Formula, Case, Functional, Bader atomic charge q(C) in the electronic ground state [e], "Bader charge on core-ionised C, counting the hole's positive charge [e]", Increase in the adsorbate's Bader electron population with the core hole (an overestimate of the charge transfer)
low-cristobalite SiO2 (101) facet terminated by single silanols at 4.9/nm², "C atom (in a molecule with no bond to the surface; bonded to H, C and 2 Co) of intact adsorbed dicobalt hexacarbonyl tert-butylacetylene, surface coverage 0.61 nm⁻²", r2SCAN on r2SCAN+rVV10 geometries, -0.24, -1.24, 0.04
clean α-Al2O3(0001), "C atom (bonded to 3 H and B; C-B 1.62 Å) of intact adsorbed BMe3, surface coverage 0.73 nm⁻²", r2SCAN on r2SCAN+rVV10 geometries, -0.57, -1.35, 0.11